Task: estimate the PET-OMat-S (machine-learned potential) result for CsSbTe2 (R3m).
Answer: average volume per atom 40.7 Å^3/atom

Q: What does GGA-PBEsol give for orthorhombic Hf2FePb (Cmcm, orthorhombic)?
A: The average volume per atom is 19.1 Å^3/atom.